Ti2AgAu (space group P2/m, monoclinic) (periodic 2/2 multilayer) was studied in DFT (LDA) (remark: doubtful: the result may owe much to the strain of another method's geometry), where its total magnetic moment per atom equals 0.3 μB per atom.
MnCoFe6Pd2Ni2 (space group Pm, monoclinic) (periodic 2/2 multilayer) was studied in DFT-HSE06, where its computed Eg equals 0.0 eV.
Within DFT (LDA), GeAs (space group I4mm) is found to have a mean atomic volume of 20 Å³/atom.
ZnHfO3 (space group R3c, rhombohedral) was studied in DFT-PBEsol, where its ΔHf equals -2.6 eV atom⁻¹.
Within r2SCAN+D3(BJ), ZrPtSSe3 (space group Cm) is found to have a mean nearest-neighbour (NN) distance of zirconium for a coordination number of 6 of 2.645 Å.
CdZn2Sb2 (space group P-3m1, trigonal) was studied in DFT-PBEsol, where its electronic density of states near the Fermi level (within about 0.4 eV) equals 0.290 states/eV per atom.
Within GW (G0W0 from HSE06), MgZnC (space group R-3m, rhombohedral) (periodic 4/4 multilayer) is found to have a computed Eg of 1.1 eV.
Within WC, CaLaCu2Si4 (space group Amm2) (remark: doubtful: it includes the strain energy of another functional's geometry) is found to have a ΔHf of -0.5 eV atom⁻¹.
Hf4Os2Al3In3 (space group P-3m1, trigonal) (periodic 2/2 multilayer) was studied in DFT-PBEsol, where its electronic density of states near the Fermi level (within about 0.4 eV) equals 0.649 states/eV per atom, its Voigt–Reuss–Hill shear modulus equals 81.73 GPa, its Hill-averaged Young's modulus equals 207.8 GPa, its Poisson's ratio (Hill) equals 0.271, its polycrystalline P-wave velocity equals 4.721 km s⁻¹ and its shear sound speed (polycrystalline) equals 2.646 km s⁻¹.
Zr2WSi2 (space group P4/mbm, tetragonal) was studied in DFT (LDA) (remark: doubtful: it includes the strain energy of another functional's geometry), where its ΔHf equals -0.8 eV atom⁻¹.
BaSrMg2O8 (space group C2, monoclinic) (periodic 2/2 multilayer) was studied in DFT (LDA) (remark: doubtful: it includes the strain energy of another functional's geometry), where its ΔHf equals -2.1 eV atom⁻¹.
Pd3Pt3Cu4 (space group P2/c, monoclinic) (periodic 2/2 multilayer) was studied in EAM (force field), where its Voigt–Reuss–Hill shear modulus equals 50.07 GPa, its Hill-averaged Young's modulus equals 136.9 GPa, its Poisson's ratio (Hill) equals 0.368, its polycrystalline P-wave velocity equals 4.133 km s⁻¹, its shear sound speed (polycrystalline) equals 1.891 km s⁻¹ and its elastic-constant Debye temperature TD equals 264.9 K.
MgGeSbAs (space group P-4, tetragonal) (periodic 2/2 multilayer) was studied in DFT-HSE06, where its mass density equals 4.397 g/cm^3, its mean nearest-neighbor separation equals 2.565 Å, its a equals 6.199 Å, its unit cell dimension c equals 11.54 Å, its mean nearest-neighbour (NN) distance of arsenic for a coordination number of 4 equals 2.557 Å and its mean nearest-neighbour (NN) distance of antimony for a coordination number of 4 equals 2.706 Å.
OsRuAl4 (space group Pmc21, orthorhombic) (periodic 1/1 multilayer) was studied in DFT-r2SCAN, where its electronic density of states near the Fermi level (within about 0.4 eV) equals 0.362 states/eV per atom.
Within PBEsol+DMFT, MoFe3Co (space group Cm) is found to have a largest persistent d-electron local moment in the paramagnet of 1.678 μ_B and an instantaneous d-shell moment (maximum over sites) of 2.279 μ_B.
Within DFT-PBEsol, MnCoPt2 (space group P4/mmm, tetragonal) (remark: not the ground state) is found to have a ΔHf of -0.2 eV atom⁻¹.